First-principles data

## ScPdCu [Cmcm]
r2SCAN results
lattice constant a: 4.264 Å
lattice constant b: 8.961 Å
lattice constant c: 5.114 Å

## MgLu₂TiO₆ [P2₁/c]
r2SCAN results
lattice constant a: 5.207 Å
lattice constant b: 5.537 Å
lattice constant c: 9.168 Å